Within r2SCAN meta-GGA, defect chalcopyrite HgIn2Te4 (temperature: 300, carriers: electrons, doping: 19) is found to have a mobility of electrons at 300 K by AMSET along the second-best axis of 542 cm²/(V s), a share of polar phonons in the pure crystal's scattering of electrons at 300 K of 97 %, a rate at which polar phonons scatter electrons in the pure crystal at 300 K of 30.8 per ps, a mobility with 10¹⁹ electrons per cm³ at 300 K by AMSET of 581 cm²/(V s), a conductivity with 10¹⁹ electrons per cm³ at 300 K by AMSET of 931 S/cm and an electrons' deformation potential of 3.8 eV.